Within r2SCAN+rVV10, triclinic C4H10Al3FNO13P3 in P-1, #2 is found to have a shortest N–H distance of 1.03 angstrom, a shortest H–C distance of 1.09 angstrom, a shortest C–O distance of 1.42 angstrom, a shortest P–O distance of 1.50 angstrom, a shortest Al–O distance of 1.71 angstrom and a shortest Al–F distance of 1.85 angstrom.
trigonal CaTc2O8 in P-3m1, #164 was studied in r2SCAN+rVV10, where its electron effective mass in the ab plane equals 2.0 m_0 and its effective electron mass in the c direction equals 2.2 m_0.
Within r2SCAN+U, cubic Cd2Fe2O7 in Fd-3m, #227 is found to have a number of 4d electrons per cadmium atom in filled states of 9.9, a DOS-weighted average of E − E_VBM over occupied Cd 4d states of -6.26 eV, a number of 3d electrons per iron atom in filled states of 5.6, a DOS-weighted average of E − E_VBM over occupied Fe 3d states of -5.97 eV, a number of 2p electrons per oxygen atom in filled states of 5.0 and a DOS-weighted average of E − E_VBM over occupied O 2p states of -2.99 eV.
Within r2SCAN+rVV10, tetragonal PrAuBi2 in P4/nmm, #129 is found to have a number of 6p electrons per bismuth atom in filled states of 3.4 and a centre of gravity of the occupied Bi 6p states with respect to the Fermi energy of -2.80 eV.
Within r²SCAN, orthorhombic Hf2ZrAlN in Cmcm, #63 is found to have a number of 5d electrons per hafnium atom in filled states of 2.9, a centre of gravity of the occupied Hf 5d states with respect to the Fermi energy of -2.22 eV, a number of 4d electrons per zirconium atom in filled states of 2.9, a centre of gravity of the occupied Zr 4d states with respect to the Fermi energy of -2.10 eV, a number of 3p electrons per aluminum atom in filled states of 2.4 and a centre of gravity of the occupied Al 3p states with respect to the Fermi energy of -2.29 eV.
Within r²SCAN, the Mössbauer hyperfine parameters of 119Sn in trigonal SrSnVF6 in P-31c, #163 is found to have an isomer shift at Sn nuclei (CaSnO3 or SnO2 standard) of 4.53 mm/s, a ΔEQ(Sn) of -0.21 mm/s, a zz component of the Sn electric-field-gradient tensor in its principal axis system of 2.51 ×10²¹ V/m² and a ηQ(Sn) of 0.00.
Within r²SCAN, tetragonal PdGaAl4 in I4_1/amd, #141 is found to have an unscreened plasma frequency of 5.57 eV, a root-mean-square Fermi velocity of 10.0 ×10⁵ m/s, a ρλ of 17.1 ×10⁻¹⁶ Ω m², a minimum unscreened plasma frequency of 5.34 eV, an ωp,max of 6.01 eV and a resistivity scaling figure of merit ρλ for the best axis of 15.4 ×10⁻¹⁶ Ω m².
Within r2SCAN+rVV10 shifted to the HSE06 gap, Ba3Se4I2 in C2/c is found to have a calculated absorption onset relative to the band gap of 0.18 eV, a direct absorption edge (α = 10 μm⁻¹) of 2.96 eV, a direct optical absorption coefficient α at λ = 589 nm of 0.00 per μm and a limiting efficiency of a 0.5-micrometre-thick solar cell based on the direct absorption spectrum of 8.0 %.
rhombohedral Cs6SnCl8 in R-3, #148 was studied in HSE06, where its calculated min. direct gap equals 4.73 eV, its calculated Eg^SOC equals 4.60 eV and its calculated minimum vertical band gap in the presence of SOC equals 4.61 eV.
monoclinic C18H18O5 in C2, #5 was studied in HSE06, where its calculated band-gap energy equals 3.8 eV.
cubic Ag3InTiS4 in P-43m, #215 was studied in HSE06, where its calculated min. direct gap equals 2.81 eV and its calculated Eg^SOC equals 2.37 eV.
Within r²SCAN, cubic La4CoCd in F-43m, #216 is found to have a bulk modulus K of 46 GPa.
triclinic CsCr2ThO8 in P-1, #2 was studied in r2SCAN+U, where its electron effective mass along a equals 1.6 m_0, its electron m* at 19° relative to the c axis equals 4.8 m_0 and its effective mass of electrons (9° from the normal to the a–c plane) equals 12 m_0.
Within r2SCAN+rVV10, trigonal Ce2GeAt2 in P-3m1, #164 is found to have a shortest Ce–Ge distance of 3.04 angstrom and a shortest Ce–At distance of 3.35 angstrom.
Within r²SCAN, hexagonal Ta2V3Ir in P6_3/mmc, #194 is found to have a calculated Eg^SOC of 0.00 eV.
Within r2SCAN+rVV10, monoclinic C6H16Cl2N2O3 in P2_1, #4 is found to have a hole effective mass at 4 degrees from the crystallographic a direction of 7.1 m_0, a hole effective mass along the b axis of 10 m_0 and a hole effective mass at 4° from the normal to the ab plane of 33 m_0.
Within r²SCAN, monoclinic K8Pd3H8 in C2/m, #12 is found to have an average K Bader charge of 0.76 e, an average Pd Bader charge of -0.61 e and an average H Bader charge of -0.53 e.
Within r2SCAN+U, Cs2MnV2O6Cl2 in Cmm2 is found to have a number of 5p electrons per cesium atom in filled states of 6.0, a DOS-weighted average of E − E_VBM over occupied Cs 5p states of -6.72 eV, a number of 3d electrons per manganese atom in filled states of 5.1, a DOS-weighted average of E − E_VBM over occupied Mn 3d states of -2.41 eV, a number of 3d electrons per vanadium atom in filled states of 2.9 and a DOS-weighted average of E − E_VBM over occupied V 3d states of -4.14 eV.
rhombohedral PtCu2Sn4 in R-3m, #166 was studied in r²SCAN, where its 5d-projected local density of states at the Fermi level per eV per platinum atom equals 0.25, its 3d-projected local density of states at the Fermi level per eV per copper atom equals 0.12, its 5s-projected local density of states at the Fermi level per eV per tin atom equals 0.085 and its 5p-projected local density of states at the Fermi level per eV per tin atom equals 0.36.
Within r2SCAN shifted to the HSE06 gap, tetragonal AgHgF4 in I4/mcm, #140 is found to have a zero-frequency electronic refractive index of 1.81, a high-frequency dielectric constant of 3.29, a 589 nm refractive index of 1.89, a Δn(λ → ∞) of 0.106, a birefringence (λ = 589 nm) of 0.150 and a reciprocal dispersive power of 10.
orthorhombic CsTlHg2Se4 in I222, #23 was studied in r2SCAN+rVV10, where its V/N equals 33 Å³ per atom.
Within r²SCAN, monoclinic NiIrGa in C2/m, #12 is found to have an average Bader volume per Ni atom of 10.7 Å^3, an average Bader volume per Ir atom of 17.6 Å^3 and an average Bader volume per Ga atom of 10.4 Å^3.
Within r²SCAN, NbWMo14 in P4/mmm is found to have an average Bader volume per Nb atom of 14.1 Å^3, an average Bader volume per W atom of 17.1 Å^3 and an average Bader volume per Mo atom of 15.8 Å^3.
Within r²SCAN, Ti2IrPtCu2In2 in P-4m2 is found to have a C11 of 249 GPa, a C12 of 97.7 GPa, a C13 of 163 GPa, a C33 of 181 GPa, a C44 of 71.1 GPa and a C66 of 8.3 GPa.
Within r2SCAN+rVV10, AlSn4Se6 in P1 is found to have an average Al Bader charge of 2.22 e, an average Sn Bader charge of 0.96 e and an average Se Bader charge of -1.01 e.
Y7InS5 in Cmcm was studied in r²SCAN, where its zz component of the In electric-field-gradient tensor in its principal axis system equals 7.72 ×10²¹ V/m², its ηQ(In) equals 0.15, its magnitude of CQ(In) equals 144 MHz and its highest-frequency In NQR line equals 24.0 MHz.
orthorhombic ErMgInS4 in Imma, #74 was studied in r²SCAN, where its electron effective mass along a equals 0.20 m_0, its effective electron mass in the c direction equals 0.23 m_0 and its electron m* (∥ b) equals 0.25 m_0.
Within r2SCAN+U, tetragonal Fr4PuO5 in I4, #79 is found to have a shortest Pu–O distance of 2.00 angstrom and a shortest Fr–O distance of 2.99 angstrom.
SrPt2Cu3 in P6/mmm was studied in r²SCAN, where its reflectance at 450 nm equals 48 %, its reflectance at 550 nm equals 51 %, its reflectance at 633 nm equals 57 % and its reflectance at 650 nm equals 59 %.
rhombohedral Na3Li3MgI8 in R-3m, #166 was studied in r2SCAN+rVV10, where its average Na Bader charge equals 0.86 e, its average Li Bader charge equals 0.91 e, its average Mg Bader charge equals 1.68 e and its average I Bader charge equals -0.87 e.
tetragonal ScIn(AsO4)2 in I-4m2, #119 was studied in r²SCAN, where its average Sc Bader charge equals 2.20 e, its average In Bader charge equals 2.13 e, its average As Bader charge equals 2.83 e and its average O Bader charge equals -1.25 e.
Within r²SCAN, Ba3Ti2S7 in I4/mmm is found to have a zz component of the Ti electric-field-gradient tensor in its principal axis system of -0.46 ×10²¹ V/m², a ηQ(Ti) of 0.00, a magnitude of CQ(Ti) of 2.74 MHz and a highest-frequency Ti NQR line of 0.587 MHz.